At the hybrid DFT (HSE06) level, SrCaCuGa (Amm2) (in the SrCaPdGa lattice) shows a density of states within about 0.2 eV of the Fermi level of 0.640 states/eV per atom and a mean Fermi velocity of 4.869 10⁵ m/s.

According to PET-OMat-S (machine-learned potential), Cd5S4Se (Cm) (+1.5% uniaxial strain along [010]) has a volume of 27 Å³/atom.

According to BEEF-vdW, NaBaNb<sub>2</sub>O<sub>6</sub> (P4/mmm) has a computed band gap of 0.0 eV.

According to DFT (r2SCAN), ZnSnP2 (P-4m2) (+0.8% biaxial strain in the (001) plane) has a lattice constant a of 4.034 Å, a lattice constant c of 5.587 Å, a density of 4.493 g/cm³, a mean distance to the nearest neighbour of 2.419 Å, a shortest distance from Sn to its first shell of neighbours of 2.530 Å and a longest distance from Sn to its first shell of neighbours of 2.530 Å. Experiment gives unstrained ZnSnP2 (chalcopyrite, I-42d) a density of 4.527 g/cm³ (X-ray).